Calculated properties

PBEsol run on RbCeOSe (Pmm2) finished: net magnetic moment μ = 0.25 μ_B/atom